Relaxed structures from a DFT study of interstitial H in amorphous In-Al-Zn oxide (In:Al:Zn = 3:1:2)

They can include metastable forms and reference structures, such as a clean host or a free molecule. Learned potentials proposed many of the starting structures, and made any amorphous part.

A periodic cell (Al11HIn33O88Zn22, charge +1), relaxed in r2SCAN:
155
Lattice="12.4054 0 0 0 12.4054 0 0 0 12.4054" pbc="T T T"
O 6.104 5.15 0.01
Zn 11.234 7.565 0.016
In 0.574 10.989 0.015
O 8.345 9.65 0.056
O 5.277 9.758 0.066
O 2.713 7.297 0.154
In 7.866 1.931 0.36
In 4.163 5.866 0.434
O 2.117 4.47 0.502
Zn 1.174 6.13 0.492
O 8.403 4.203 0.583
In 10.477 4.685 0.668
O 11.92 9.258 0.679
O 3.754 0.379 0.813
O 11.616 2.878 0.798
Zn 10.604 1.087 1.023
In 6.732 8.435 0.997
In 10.011 10.254 1.076
In 5.494 11.583 1.129
Zn 1.07 2.897 1.178
In 3.179 8.987 1.496
In 4.11 2.457 1.582
O 12.057 6.274 1.579
O 6.27 2.533 1.674
O 7.673 6.623 1.818
O 4.812 7.56 1.793
O 0.981 11.571 1.929
O 4.508 4.565 2.147
In 6.838 4.592 2.092
O 9.103 1.88 2.187
O 10.006 8.394 2.312
O 10.444 11.891 2.325
O 2.119 2.076 2.496
O 4.088 10.595 2.558
O 6.937 11.848 2.645
In 2.762 12.309 2.674
O 9.943 5.341 2.763
Al 9.114 6.944 2.823
In 12.103 8.382 2.836
O 1.742 8.467 2.88
O 6.612 9.012 3.125
Zn 6.396 1.347 3.206
O 4.471 1.2 3.351
Zn 11.986 5.475 3.401
Zn 12.127 11.61 3.397
Al 5.314 7.864 3.472
In 9.044 0.282 3.692
In 9.656 3.427 3.698
Al 4.171 5.156 3.776
Al 6.981 10.564 3.85
Zn 0.778 2.318 3.939
O 11.873 3.696 4.028
O 7.621 4.152 3.982
O 2.547 5.663 4.167
O 5.483 6.279 4.158
O 11.653 9.928 4.317
O 8.65 10.708 4.354
O 12.062 7.014 4.51
Zn 2.253 7.556 4.536
O 0.111 0.627 4.627
O 8.917 7.404 4.564
O 4.125 8.431 4.638
O 2.525 11.782 4.699
O 7.414 1.154 4.797
O 9.977 1.729 4.9
Zn 3.782 2.026 4.912
O 4.452 3.861 4.933
In 9.797 9.235 5.243
In 3.883 10.376 5.167
O 5.941 10.889 5.277
Zn 6.331 3.875 5.414
O 1.975 2.516 5.504
O 9.783 4.18 5.808
In 8.655 5.874 5.875
Zn 11.214 0.621 6.102
Zn 11.7 3.822 6.08
In 2.53 4.581 6.051
Zn 0.231 9.908 6.053
In 1.702 0.48 6.244
Zn 5.277 6.868 6.187
O 1.533 8.415 6.227
In 6.193 0.445 6.284
O 6.716 5.498 6.49
O 4.25 1.143 6.639
In 12.286 7.004 6.619
In 8.74 2.36 6.671
O 0.61 5.057 6.761
O 6.456 2.522 6.875
O 3.598 6.242 6.861
O 11.117 8.783 6.88
O 0.125 11.604 6.93
O 8.479 9.675 6.974
O 9.584 0.506 7.125
Zn 6.496 10.019 7.066
O 12.161 2.295 7.316
O 3.41 10.627 7.256
O 5.419 8.489 7.364
O 3.265 3.537 7.824
Al 4.85 2.552 7.894
O 8.897 6.443 7.915
In 2.769 8.724 7.936
O 6.727 11.771 7.984
H 11.591 2.034 8.071
In 8.966 11.331 8.225
Zn 1.575 2.678 8.345
Zn 8.641 8.277 8.259
O 1.982 0.726 8.363
O 8.751 3.497 8.375
Zn 3.825 12.188 8.414
In 7.248 5.085 8.524
O 11.682 6.758 8.673
In 3.921 5.526 8.813
O 5.507 3.948 8.878
Zn 11.399 8.956 8.97
In 0.363 11.746 9.045
O 2.299 6.953 9.133
Al 5.682 8.224 9.124
O 4.845 1.355 9.219
O 5.749 6.514 9.216
O 0.983 9.464 9.212
O 10.789 10.897 9.361
Zn 0.701 5.745 9.482
O 7.173 9.107 9.514
O 11.459 1.023 9.722
O 4.172 8.864 9.85
O 1.249 3.926 9.915
In 10.06 6.074 9.858
O 9.688 8.274 10.021
In 6.513 0.362 10.149
O 8.538 12.128 10.069
Zn 8.976 3.17 10.268
O 8.168 5.166 10.418
O 4.384 11.622 10.431
Al 10.196 0.061 10.641
O 7.178 2.41 10.793
O 10.74 4.235 10.802
In 1.816 8.196 10.784
O 1.378 11.97 10.849
In 11.992 2.595 10.94
In 5.587 3.698 10.934
O 3.707 4.977 10.854
Al 8.208 8.739 10.929
Al 4.154 10.051 11.14
In 3.081 0.712 11.241
O 0.261 6.85 11.242
Al 2.474 3.716 11.317
O 9.718 1.613 11.624
O 7.234 7.448 11.638
O 1.515 2.167 11.711
O 3.973 2.651 11.806
O 2.561 9.851 12.006
Al 7.877 5.822 12.08
O 9.724 6.435 12.125
O 10.945 11.738 12.126
O 6.697 0.215 12.246

A periodic cell (Al11HIn33O88Zn22, charge +1), relaxed in HSE06:
155
Lattice="12.4054 0 0 0 12.4054 0 0 0 12.4054" pbc="T T T"
O 6.097 5.137 0.001
Zn 11.238 7.549 0.041
O 5.296 9.752 0.012
In 0.544 10.979 0.037
O 8.348 9.627 0.071
O 2.726 7.275 0.154
In 7.851 1.918 0.362
In 4.17 5.853 0.433
O 2.133 4.459 0.491
Zn 1.18 6.118 0.499
O 8.405 4.202 0.577
In 10.471 4.688 0.673
O 11.893 9.265 0.701
O 3.755 0.395 0.828
O 11.608 2.881 0.781
Zn 10.584 1.094 1.029
In 6.717 8.424 0.999
In 9.995 10.251 1.085
In 5.479 11.564 1.078
Zn 1.064 2.901 1.16
O 12.032 6.202 1.547
In 3.161 8.971 1.489
In 4.093 2.464 1.582
O 6.249 2.527 1.644
O 7.665 6.614 1.825
O 4.805 7.566 1.787
O 0.99 11.575 1.932
In 6.84 4.572 2.066
O 9.084 1.87 2.189
O 4.515 4.573 2.154
O 10.008 8.373 2.321
O 10.423 11.882 2.335
O 2.102 2.07 2.479
O 4.07 10.591 2.474
O 6.905 11.824 2.601
In 2.778 12.295 2.682
O 9.927 5.329 2.777
Al 9.102 6.931 2.834
O 1.705 8.423 2.832
In 12.079 8.388 2.861
O 6.599 9.011 3.117
Zn 6.363 1.312 3.167
O 4.442 1.222 3.339
Zn 11.956 5.47 3.399
Zn 12.119 11.617 3.389
Al 5.284 7.888 3.469
In 9.023 0.283 3.692
In 9.631 3.421 3.709
Al 4.185 5.168 3.786
Al 6.957 10.571 3.829
Zn 0.793 2.321 3.946
O 7.603 4.114 3.938
O 11.857 3.681 4.023
O 2.563 5.659 4.182
O 5.463 6.318 4.183
O 11.635 9.933 4.322
O 8.627 10.704 4.342
O 12.094 7.009 4.506
Zn 2.236 7.558 4.516
O 0.11 0.625 4.635
O 8.939 7.397 4.58
O 4.072 8.479 4.586
O 2.568 11.786 4.717
O 7.375 1.105 4.751
O 9.932 1.731 4.909
Zn 3.798 2.031 4.927
O 4.467 3.869 4.935
In 9.784 9.243 5.242
In 3.89 10.371 5.252
O 5.933 10.89 5.268
Zn 6.353 3.88 5.401
O 1.983 2.509 5.519
O 9.779 4.192 5.81
In 8.691 5.899 5.919
Zn 11.216 0.652 6.105
Zn 11.71 3.83 6.065
In 2.554 4.582 6.056
Zn 0.206 9.904 6.065
In 1.69 0.474 6.235
Zn 5.305 6.847 6.206
O 1.531 8.418 6.245
In 6.226 0.449 6.289
O 6.761 5.484 6.488
O 4.298 1.154 6.635
In 12.302 7.002 6.619
In 8.764 2.39 6.713
O 0.627 5.067 6.732
O 6.512 2.524 6.86
O 3.625 6.214 6.874
O 11.12 8.757 6.865
O 0.135 11.606 6.944
O 8.539 9.702 6.989
Zn 6.562 10.029 7.033
O 9.603 0.547 7.152
O 12.161 2.306 7.317
O 5.514 8.486 7.322
O 3.416 10.611 7.296
O 3.294 3.529 7.823
Al 4.893 2.552 7.881
O 8.891 6.465 7.934
In 2.695 8.759 7.986
O 6.782 11.772 7.962
H 11.594 2.056 8.071
In 8.999 11.362 8.227
Zn 1.6 2.679 8.335
Zn 8.629 8.298 8.283
O 1.982 0.721 8.351
O 8.76 3.531 8.394
Zn 3.829 12.207 8.435
In 7.248 5.099 8.534
O 11.675 6.738 8.67
In 3.931 5.526 8.818
O 5.524 3.948 8.882
Zn 11.396 8.954 8.97
O 2.308 6.958 9.147
Al 5.688 8.236 9.086
In 0.351 11.768 9.055
O 4.933 1.335 9.177
O 5.742 6.527 9.194
O 0.977 9.456 9.236
O 10.803 10.901 9.348
Zn 0.702 5.754 9.499
O 7.177 9.094 9.527
O 11.457 1.037 9.748
O 4.177 8.888 9.8
O 1.253 3.924 9.911
In 10.055 6.085 9.868
O 9.689 8.276 10.037
In 6.551 0.391 10.142
O 8.554 12.143 10.064
Zn 8.97 3.204 10.292
O 8.171 5.19 10.418
O 4.315 11.644 10.439
Al 10.194 0.082 10.665
O 7.18 2.427 10.81
O 10.743 4.245 10.804
O 3.716 4.964 10.847
In 1.821 8.181 10.803
In 11.99 2.617 10.94
In 5.574 3.681 10.933
Al 8.203 8.721 10.945
O 1.336 11.953 10.874
Al 4.146 10.05 11.115
In 3.028 0.685 11.3
Al 2.48 3.707 11.307
O 0.269 6.863 11.254
O 9.698 1.609 11.645
O 1.504 2.169 11.696
O 7.227 7.44 11.655
O 3.961 2.631 11.79
O 2.56 9.824 11.994
Al 7.879 5.821 12.085
O 9.721 6.43 12.127
O 10.927 11.731 12.139
O 6.686 0.214 12.221

A periodic cell (Al11HIn33O88Zn22, charge +1), relaxed in r2SCAN:
155
Lattice="12.4054 0 0 0 12.4054 0 0 0 12.4054" pbc="T T T"
O 8.378 9.443 0.033
O 5.945 5.073 0.078
O 6.959 12.361 0.126
Zn 0.924 6.117 0.161
O 2.588 7.258 0.158
O 5.263 9.779 0.238
O 1.875 4.485 0.333
In 3.949 5.74 0.457
In 7.755 1.871 0.556
O 8.24 4.056 0.58
O 11.763 9.266 0.606
In 10.338 4.494 0.674
O 3.736 0.255 0.822
Zn 0.882 2.816 0.939
In 6.701 8.35 0.915
In 9.908 10.255 1.107
O 11.433 2.783 1.222
Zn 10.567 1.072 1.269
In 5.488 11.558 1.348
O 12.026 6.49 1.48
In 3.23 8.938 1.512
In 3.982 2.327 1.593
O 7.688 6.52 1.605
O 4.778 7.49 1.734
O 6.118 2.407 1.818
O 0.891 11.459 1.879
O 4.253 4.378 2.079
In 6.719 4.555 2.164
O 8.989 1.802 2.342
O 1.99 1.962 2.26
O 9.972 8.382 2.457
O 10.256 11.823 2.455
In 12.218 8.356 2.633
O 9.973 5.271 2.682
Al 9.056 6.819 2.697
O 4.059 10.558 2.716
In 2.607 12.215 2.706
O 1.838 8.55 2.946
O 6.867 11.792 2.884
O 6.611 8.945 3.05
Zn 11.982 5.471 3.196
Zn 12.002 11.622 3.314
Zn 6.191 1.266 3.421
Al 5.433 7.662 3.397
O 4.238 1.048 3.477
Al 4.237 5.008 3.707
O 5.69 5.974 3.69
Zn 0.946 2.362 3.849
In 9.672 3.357 3.786
In 8.862 0.263 3.883
O 11.966 3.694 3.896
O 7.681 4.015 3.919
Al 6.965 10.415 3.991
O 2.651 5.587 4.121
O 11.713 9.846 4.188
O 8.594 7.25 4.337
O 0.311 0.615 4.423
O 12.355 6.959 4.365
Zn 2.17 7.429 4.492
O 8.632 10.624 4.487
O 4.33 8.16 4.703
In 9.817 8.991 4.708
O 2.237 11.242 4.684
O 7.23 1.116 4.948
O 9.987 1.631 5.049
O 4.654 3.854 4.981
In 4.004 10.24 4.974
Zn 4.088 1.997 5.121
O 5.962 10.581 5.419
O 2.163 2.369 5.474
Zn 6.585 4.099 5.488
Zn 0.639 10.109 5.569
Zn 11.898 4.006 5.796
O 9.956 4.392 5.79
Zn 11.479 0.806 5.943
In 2.655 4.582 5.972
In 8.838 6.114 6.006
In 1.828 0.299 6.149
O 1.503 8.46 6.206
Zn 5.232 7.15 6.321
O 6.731 5.887 6.41
O 10.322 7.843 6.39
In 12.27 7.015 6.511
O 0.743 5.099 6.729
O 3.655 6.211 6.824
O 0.042 11.606 6.761
O 4.86 1.578 6.855
In 6.95 1.138 6.958
O 11.829 2.465 7.031
In 9.653 2.737 7.203
O 7.529 3.261 7.154
O 3.249 10.977 7.187
O 8.412 9.742 7.266
Zn 6.516 10.158 7.283
O 8.964 0.74 7.51
O 5.065 8.746 7.599
O 2.969 3.648 7.837
In 2.789 8.895 7.878
Zn 1.071 3.022 7.963
O 8.811 6.213 8.143
Zn 9.193 8.189 8.078
O 1.509 0.992 8.161
Al 4.29 2.558 8.19
In 9.322 11.279 8.289
O 6.335 11.968 8.316
In 7.014 5.101 8.422
Zn 4.349 11.967 8.441
O 11.621 6.774 8.565
H 2.385 1.077 8.657
In 3.776 5.571 8.803
O 5.359 3.77 8.901
In 0.322 11.64 8.948
O 5.624 6.539 9.136
O 2.271 7.027 9.068
O 11.03 10.412 9.058
O 10.03 3.503 9.151
O 1.182 9.513 9.185
O 3.726 1.315 9.287
Al 5.581 8.27 9.286
Zn 0.665 5.878 9.446
Zn 11.655 8.604 9.406
O 1.135 4.025 9.731
O 6.933 9.295 9.722
O 11.332 0.785 9.776
In 9.999 5.711 9.867
O 9.623 8.111 10.018
O 4.099 8.845 10.113
O 8.738 11.813 10.218
Zn 8.599 2.954 10.348
In 11.812 2.727 10.396
O 7.841 4.822 10.421
In 6.713 12.269 10.463
O 4.603 11.639 10.558
O 1.402 11.877 10.745
O 6.897 2.062 10.802
O 3.61 4.921 10.796
In 2.021 8.273 10.774
Al 8.134 8.634 10.841
Al 10.111 0.235 10.925
In 5.516 3.642 10.992
O 0.151 7.27 11.04
In 3.01 0.718 11.236
Al 2.306 3.687 11.189
O 11.333 4.565 11.228
Al 4.197 10.121 11.3
O 1.291 2.175 11.472
O 7.105 7.338 11.511
O 9.555 1.743 11.697
O 3.823 2.648 11.851
O 9.556 6.272 12.036
Al 7.725 5.728 12.083
O 2.587 9.927 12.127
Zn 11.009 7.537 12.291
In 0.519 10.972 12.348
O 10.893 11.826 12.285

A periodic cell (Al11HIn33O88Zn22, charge +1), relaxed in HSE06:
155
Lattice="12.4054 0 0 0 12.4054 0 0 0 12.4054" pbc="T T T"
O 8.387 9.431 0.04
O 5.942 5.057 0.064
O 2.623 7.251 0.141
O 6.931 12.378 0.118
Zn 0.953 6.137 0.186
O 5.272 9.776 0.238
O 1.872 4.487 0.321
In 3.959 5.727 0.445
In 7.737 1.865 0.566
O 8.232 4.048 0.571
O 11.768 9.277 0.621
In 10.32 4.475 0.663
O 3.739 0.264 0.825
Zn 0.886 2.812 0.931
In 6.707 8.345 0.917
In 9.915 10.252 1.097
O 11.432 2.786 1.199
Zn 10.545 1.08 1.259
In 5.48 11.553 1.332
O 12.042 6.501 1.492
In 3.239 8.927 1.504
In 3.98 2.329 1.599
O 7.683 6.508 1.612
O 4.782 7.49 1.727
O 6.11 2.414 1.82
O 0.902 11.49 1.875
O 4.241 4.38 2.07
In 6.724 4.55 2.159
O 8.975 1.792 2.345
O 1.993 1.969 2.264
O 10.251 11.814 2.446
O 9.98 8.366 2.453
In 12.22 8.351 2.637
O 9.974 5.25 2.666
Al 9.063 6.802 2.688
O 4.049 10.555 2.699
In 2.619 12.221 2.703
O 1.838 8.536 2.92
O 6.851 11.774 2.866
O 6.614 8.931 3.044
Zn 11.969 5.466 3.202
Zn 12.003 11.617 3.303
Zn 6.188 1.248 3.418
Al 5.433 7.652 3.387
O 4.234 1.058 3.48
Al 4.232 5.005 3.699
O 5.687 5.965 3.677
In 9.659 3.347 3.794
In 8.861 0.249 3.879
Zn 0.942 2.345 3.86
O 11.957 3.684 3.899
O 7.673 3.996 3.906
Al 6.965 10.406 3.977
O 2.655 5.581 4.13
O 11.716 9.837 4.184
O 8.621 7.227 4.331
O 0.306 0.597 4.44
O 12.357 6.96 4.368
Zn 2.157 7.425 4.478
O 8.632 10.604 4.466
O 4.334 8.157 4.689
In 9.82 8.976 4.68
O 2.264 11.252 4.688
O 7.223 1.06 4.948
In 4.012 10.231 4.934
O 9.976 1.62 5.031
O 4.647 3.857 4.974
Zn 4.08 2.005 5.133
O 5.957 10.556 5.401
O 2.157 2.348 5.497
Zn 6.582 4.127 5.479
Zn 0.633 10.114 5.577
Zn 11.883 4.004 5.799
O 9.939 4.386 5.793
Zn 11.476 0.822 5.946
In 2.661 4.59 5.977
In 8.851 6.119 6.014
In 1.822 0.283 6.157
O 1.497 8.462 6.218
Zn 5.228 7.155 6.33
O 6.748 5.898 6.412
O 10.32 7.848 6.375
In 12.269 7.022 6.509
O 0.743 5.109 6.699
O 3.675 6.187 6.832
O 0.054 11.608 6.779
O 4.875 1.592 6.865
In 6.96 1.15 6.951
O 11.815 2.47 7.038
In 9.645 2.745 7.219
O 7.528 3.264 7.152
O 3.246 10.977 7.201
O 8.414 9.768 7.295
Zn 6.516 10.166 7.274
O 8.969 0.748 7.506
O 5.06 8.751 7.605
O 2.976 3.655 7.837
Zn 1.082 3.016 7.949
In 2.78 8.925 7.883
O 8.814 6.215 8.139
Zn 9.19 8.199 8.079
O 1.512 0.985 8.165
Al 4.295 2.566 8.195
In 9.318 11.297 8.306
O 6.338 11.988 8.319
In 7.017 5.108 8.422
Zn 4.353 11.982 8.44
O 11.629 6.794 8.557
H 2.382 1.079 8.656
In 3.782 5.579 8.808
O 5.364 3.775 8.911
In 0.318 11.652 8.968
O 5.625 6.541 9.129
O 2.289 7.041 9.066
O 11.029 10.435 9.063
O 10.02 3.498 9.152
O 1.187 9.52 9.203
O 3.723 1.325 9.292
Al 5.579 8.271 9.284
Zn 0.671 5.899 9.448
Zn 11.662 8.619 9.414
O 1.119 4.03 9.723
O 6.942 9.265 9.728
O 11.337 0.806 9.803
In 9.982 5.717 9.871
O 9.626 8.102 10.022
O 4.105 8.857 10.113
O 8.729 11.845 10.216
In 11.814 2.745 10.389
Zn 8.602 2.966 10.374
O 7.866 4.843 10.412
In 6.708 12.299 10.463
O 4.604 11.648 10.57
O 6.89 2.077 10.812
O 3.604 4.91 10.786
In 2.037 8.275 10.772
O 1.399 11.878 10.766
Al 10.108 0.242 10.934
Al 8.137 8.614 10.851
In 5.496 3.627 10.994
O 0.175 7.274 11.05
In 3.007 0.722 11.239
Al 2.297 3.689 11.182
O 11.295 4.561 11.214
Al 4.203 10.124 11.304
O 1.291 2.181 11.459
O 7.106 7.33 11.53
O 9.531 1.729 11.723
O 3.816 2.647 11.859
Al 7.727 5.721 12.084
O 9.556 6.27 12.053
O 2.595 9.915 12.13
Zn 11.029 7.519 12.31
O 10.891 11.814 12.278
In 0.517 10.978 12.363

A periodic cell (Al11HIn33O88Zn22, charge +1), relaxed in r2SCAN:
155
Lattice="12.4054 0 0 0 12.4054 0 0 0 12.4054" pbc="T T T"
O 5.97 5.105 0.05
Zn 0.843 6.128 0.006
O 6.972 0.021 0.122
O 2.55 7.264 0.106
O 5.353 9.8 0.16
O 1.825 4.519 0.265
In 3.943 5.783 0.405
In 7.77 1.94 0.545
O 8.266 4.118 0.574
In 10.374 4.564 0.66
O 11.762 9.326 0.685
O 3.793 0.301 0.784
Zn 0.884 2.852 0.934
In 6.748 8.375 0.901
In 9.907 10.309 1.126
Zn 10.589 1.108 1.264
O 11.431 2.837 1.255
In 5.512 11.551 1.307
O 12.045 6.498 1.456
In 3.194 8.936 1.481
In 3.999 2.383 1.576
O 7.713 6.572 1.68
O 4.783 7.535 1.683
O 6.164 2.539 1.841
O 0.922 11.518 1.874
O 4.188 4.437 2.023
O 1.998 1.991 2.248
In 6.784 4.633 2.207
O 8.989 1.864 2.339
O 9.958 8.429 2.478
O 10.292 11.876 2.465
O 4.101 10.536 2.642
In 2.68 12.242 2.636
O 9.998 5.289 2.69
Al 9.112 6.86 2.743
In 12.214 8.368 2.664
O 1.84 8.528 2.937
O 6.875 11.825 2.873
Zn 12.045 5.451 3.146
O 6.643 8.949 3.06
Zn 12.068 11.598 3.343
O 4.274 1.126 3.406
Zn 6.189 1.279 3.377
Al 5.409 7.7 3.352
O 5.662 6.003 3.649
Al 4.204 5.03 3.659
In 9.767 3.362 3.764
In 8.863 0.304 3.856
Zn 0.965 2.306 3.861
O 12.042 3.704 3.913
Al 6.965 10.441 3.977
O 7.785 4.231 4.075
O 2.641 5.628 4.144
O 11.73 9.869 4.188
O 12.277 6.935 4.352
O 0.262 0.602 4.497
O 8.788 7.253 4.459
Zn 2.18 7.483 4.524
O 8.625 10.677 4.474
O 2.446 11.472 4.592
O 4.336 8.19 4.686
In 9.826 9.066 4.757
O 7.249 1.308 4.902
O 4.606 3.814 4.879
O 9.994 1.641 5.018
In 4.008 10.268 4.992
Zn 4.009 1.944 5.106
O 5.978 10.64 5.409
O 2.128 2.366 5.523
Zn 6.471 3.779 5.507
In 8.513 5.707 5.74
Zn 11.974 3.949 5.825
O 10.048 4.336 5.789
Zn 11.393 0.756 5.987
In 2.669 4.574 5.964
Zn 0.064 9.839 6.011
In 1.73 0.182 6.123
O 1.468 8.432 6.2
Zn 5.198 7.125 6.276
O 6.519 5.693 6.389
In 12.212 6.967 6.456
O 10.826 8.548 6.547
O 4.958 1.662 6.789
O 0.766 5.109 6.8
O 3.598 6.251 6.828
O 12.322 11.574 6.85
In 7.01 1.059 6.918
O 11.866 2.412 7.048
In 9.693 2.706 7.206
O 7.582 3.211 7.162
O 8.424 9.717 7.217
O 3.273 10.907 7.154
Zn 6.536 10.133 7.256
O 9.048 0.643 7.408
O 5.107 8.714 7.555
O 3.023 3.641 7.821
O 8.85 6.194 7.844
In 2.79 8.842 7.827
Zn 1.166 2.86 7.93
Zn 9.26 8.115 7.885
O 1.563 0.874 8.136
Al 4.356 2.556 8.165
In 9.36 11.202 8.307
O 6.344 11.96 8.292
In 7.056 5.12 8.401
Zn 4.357 11.898 8.425
O 11.605 6.704 8.535
H 2.461 0.978 8.601
In 3.831 5.577 8.79
O 5.402 3.781 8.901
Zn 0.765 5.717 9.014
In 0.311 11.612 9.012
O 10.056 3.511 9.131
O 5.667 6.544 9.14
O 2.267 6.991 9.066
O 1.199 9.517 9.112
O 3.768 1.289 9.231
Al 5.597 8.279 9.253
O 11.016 10.402 9.26
Zn 11.633 8.553 9.448
O 1.152 3.946 9.662
O 6.934 9.314 9.706
O 11.348 0.807 9.772
In 10.028 5.75 9.802
O 9.551 8.008 9.876
O 4.1 8.838 10.062
O 8.73 11.883 10.179
Zn 8.625 2.988 10.334
In 11.819 2.755 10.382
O 7.956 4.902 10.364
O 4.616 11.634 10.527
In 6.713 12.301 10.455
In 1.987 8.287 10.729
O 6.918 2.117 10.802
O 3.612 4.921 10.77
Al 8.146 8.615 10.789
O 1.416 11.873 10.771
Al 10.118 0.261 10.913
In 5.502 3.66 10.995
O 0.054 7.465 11.043
In 3.023 0.725 11.212
Al 2.294 3.69 11.159
O 11.358 4.61 11.206
Al 4.228 10.1 11.264
O 1.292 2.173 11.472
O 7.119 7.349 11.512
O 9.572 1.781 11.686
O 3.817 2.659 11.824
Al 7.759 5.748 12.052
O 9.568 6.328 12.057
O 2.623 9.931 12.099
O 10.891 11.868 12.288
Zn 10.983 7.611 12.352
O 8.45 9.434 12.388
In 0.512 10.988 12.369

A periodic cell (Al11HIn33O88Zn22, charge +1), relaxed in HSE06:
155
Lattice="12.4054 0 0 0 12.4054 0 0 0 12.4054" pbc="T T T"
O 5.967 5.091 0.037
O 6.934 0.047 0.115
Zn 0.884 6.16 0.054
O 2.588 7.259 0.092
O 1.812 4.516 0.246
O 5.364 9.8 0.161
In 3.962 5.775 0.393
In 7.749 1.94 0.555
O 8.258 4.109 0.566
In 10.36 4.54 0.645
O 11.771 9.337 0.701
O 3.793 0.31 0.782
Zn 0.889 2.843 0.918
In 6.753 8.37 0.905
In 9.917 10.302 1.112
O 11.432 2.834 1.227
Zn 10.562 1.116 1.254
In 5.501 11.548 1.296
O 12.057 6.51 1.474
In 3.206 8.933 1.478
In 3.999 2.39 1.577
O 7.708 6.558 1.69
O 4.787 7.537 1.676
O 6.162 2.561 1.848
O 0.94 11.537 1.874
O 4.154 4.441 2.011
O 2 1.996 2.248
In 6.797 4.633 2.212
O 8.973 1.855 2.347
O 9.969 8.406 2.472
O 10.286 11.865 2.451
O 4.092 10.537 2.629
In 2.696 12.256 2.631
O 9.998 5.261 2.676
Al 9.122 6.836 2.73
In 12.222 8.363 2.666
O 1.843 8.52 2.915
O 6.863 11.802 2.852
O 6.644 8.931 3.051
Zn 12.024 5.447 3.163
Al 5.407 7.69 3.343
Zn 12.069 11.595 3.33
O 4.283 1.154 3.391
Zn 6.2 1.271 3.373
Al 4.188 5.029 3.646
O 5.65 5.991 3.629
In 9.75 3.345 3.777
In 8.868 0.278 3.852
Zn 0.964 2.296 3.868
O 12.023 3.688 3.916
Al 6.967 10.427 3.96
O 7.78 4.225 4.078
O 2.639 5.627 4.154
O 11.732 9.862 4.178
O 12.286 6.937 4.359
O 8.816 7.223 4.448
O 8.63 10.645 4.446
O 0.273 0.582 4.51
Zn 2.167 7.485 4.514
O 2.531 11.541 4.602
O 4.338 8.192 4.674
In 9.835 9.042 4.712
O 7.252 1.21 4.904
O 4.591 3.824 4.874
O 9.989 1.62 5.005
In 4.025 10.266 4.975
Zn 4 1.952 5.105
O 5.986 10.603 5.394
O 2.121 2.366 5.54
Zn 6.445 3.843 5.517
In 8.527 5.709 5.748
Zn 11.961 3.948 5.827
O 10.03 4.318 5.79
Zn 11.403 0.774 5.987
In 2.673 4.579 5.967
Zn 0.025 9.834 6.024
In 1.724 0.168 6.13
O 1.462 8.437 6.214
Zn 5.186 7.138 6.284
O 6.539 5.721 6.391
In 12.222 6.977 6.459
O 10.812 8.531 6.514
O 4.963 1.678 6.792
O 0.763 5.118 6.78
O 3.613 6.225 6.836
In 7.009 1.081 6.917
O 12.338 11.574 6.863
O 11.853 2.417 7.056
O 7.572 3.223 7.147
In 9.68 2.708 7.214
O 3.282 10.893 7.156
O 8.426 9.744 7.257
Zn 6.538 10.137 7.254
O 9.036 0.665 7.431
O 5.101 8.717 7.565
O 3.028 3.648 7.822
O 8.847 6.199 7.842
In 2.777 8.87 7.836
Zn 1.178 2.853 7.911
Zn 9.265 8.129 7.893
O 1.57 0.863 8.135
Al 4.356 2.563 8.168
In 9.346 11.229 8.326
O 6.346 11.983 8.296
In 7.056 5.133 8.403
Zn 4.361 11.908 8.428
O 11.606 6.712 8.533
H 2.459 0.979 8.597
In 3.834 5.582 8.793
O 5.406 3.787 8.906
Zn 0.772 5.733 9.012
In 0.304 11.618 9.03
O 10.04 3.499 9.124
O 5.664 6.545 9.139
O 2.281 7.005 9.061
O 1.203 9.525 9.131
O 3.765 1.297 9.233
O 11.012 10.415 9.237
Al 5.593 8.278 9.256
Zn 11.64 8.56 9.47
O 1.138 3.95 9.65
O 6.939 9.285 9.718
O 11.35 0.82 9.798
In 10.02 5.751 9.794
O 9.557 7.998 9.889
O 4.104 8.847 10.066
O 8.72 11.902 10.189
In 11.822 2.768 10.362
Zn 8.63 3 10.359
O 7.975 4.921 10.354
O 4.617 11.641 10.535
In 6.707 12.333 10.456
In 2.004 8.29 10.729
O 6.912 2.133 10.806
O 3.608 4.913 10.761
Al 8.148 8.595 10.801
O 1.411 11.871 10.788
Al 10.113 0.266 10.925
In 5.485 3.65 10.993
Al 2.286 3.692 11.149
O 0.079 7.477 11.058
In 3.02 0.729 11.212
O 11.307 4.593 11.182
Al 4.237 10.104 11.27
O 1.296 2.176 11.449
O 7.123 7.339 11.533
O 9.545 1.763 11.716
O 3.814 2.659 11.829
Al 7.765 5.74 12.054
O 9.57 6.32 12.084
O 2.634 9.921 12.103
O 10.891 11.853 12.28
Zn 11.002 7.59 12.369
O 8.456 9.423 12.397
In 0.514 10.996 12.387
